Calculated properties

Calculations on K2NiF4-type Ca$_2$GeO$_4$ [No. 139] with r2SCAN+rVV10 yield a density of 4.46 g/cm³, an energy above competing phases of 71 meV/atom and a cohesive energy of 5.62 eV/atom. In experiments on it, the density is 4.42 g/cm³ (K2NiF4 type, 298 K, X-ray density, X-ray powder diffraction).
Calculations on Zr$_3$Be$_4$Bi$_2$ [No. 164] with r2SCAN+rVV10 yield a magnetic moment of 0.00 μB per atom.
With r2SCAN, we obtain for VRu$_3$Ir$_2$ [No. 63] a bulk modulus of 335 GPa.
With r2SCAN, we obtain for Ni$_3$Ga$_4$Si$_3$ [No. 229] a density of 6.41 g/cm³, an energy above competing phases of 233 meV/atom, a cohesive energy of 4.04 eV/atom and a states at Fermi level of 0.43 per eV per atom.
With r2SCAN, we obtain for TiCo$_5$ [No. 123] a largest atomic moment of 2.05 μB, a magnetisation of 1.14 T, a size of the spin polarisation at Fermi level of 78 % and a lead of parallel spins over the best other order of 81 meV per magnetic atom.
Calculations on a (113) slab of Cu$_6$GaGe [No. 123] with r2SCAN yield a surface energy of 1.22 J/m².
With r2SCAN, we obtain for the (010) surface of orthorhombic MgGeN2 [Pna21] a surface energy of 1.87 J/m².
Calculations on TaMoS$_4$ [No. 57] with r2SCAN yield a magnetic moment of 0.00 μB per atom.
Calculations on Cd$_9$Te$_7$Se$_2$ [No. 115] with HSE06 yield a computed least direct gap of 1.25 eV.
With r2SCAN, we obtain for the (0001) surface of CsSc2PaS4 [R-3m] a surface energy of 0.36 J/m².
With r2SCAN+D4, we obtain for BiO$_2$ [No. 15] a formation energy of -1.16 eV per atom.
Calculations on Cs$_2$GeCl$_4$ [No. 42] with r2SCAN+rVV10 yield a shear modulus of 7 GPa and a Young's modulus of 19 GPa.
With r2SCAN, we obtain for GdDy$_3$Ni$_4$ [No. 6] a density of 9.25 g/cm³, an energy above competing phases of 3 meV/atom and a states at Fermi level of 0.68 per eV per atom.
Calculations on Sc$_2$TiO$_5$ [No. 14] with HSE06 yield a volume of 12.4 Å³ per atom.
With r2SCAN, we obtain for KTaN$_2$ [No. 146] a formation energy of -1.04 eV per atom.
With r2SCAN, we obtain for Cu$_{11}$MnSiO$_4$(PO$_4$)$_3$ [No. 6] a formation energy of -1.36 eV per atom.
Calculations on the (010) surface of MgUO2Cl4 [C2/m] with r2SCAN+rVV10 yield a semilocal ionisation energy of 8.41 eV and a semilocal electron affinity of 6.15 eV.
With r2SCAN, we obtain for TaNb$_2$B$_6$ [No. 191] a volume of 9.2 Å³ per atom.
With HSE06, we obtain for YInTe$_2$ [No. 166] a computed least direct gap of 1.24 eV and a computed band gap with spin-orbit coupling of 0.16 eV.
Calculations on CaRhO$_3$ [No. 87] with r2SCAN (remark: the magnetic order is undecided) yield a largest atomic moment of 0.47 μB, a magnetisation of 0.19 T, a size of the spin polarisation at Fermi level of 34 % and a lead of parallel spins over the best other order of 1 meV per magnetic atom.
With r2SCAN, we obtain for Zr$_9$Ta$_7$N$_{24}$ [No. 148] a density of 8.11 g/cm³, a cohesive energy of 7.09 eV/atom and a states at Fermi level of 0.27 per eV per atom.
Calculations on Pd$_3$Al$_4$Ge [No. 160] with r2SCAN yield a volume of 16.4 Å³ per atom.
Calculations on ScWCN [P63mc] with r2SCAN yield a density of 9.94 g/cm³, an energy above competing phases of 147 meV/atom, a cohesive energy of 7.13 eV/atom and a states at Fermi level of 0.00 per eV per atom.
Calculations on GaCl$_3$ [No. 162] with r2SCAN+rVV10 yield a hole self-trapping energy of 0.79 eV, a depth of the self-trapped hole's level of 2.68 eV and a hole hopping barrier of 0.11 eV.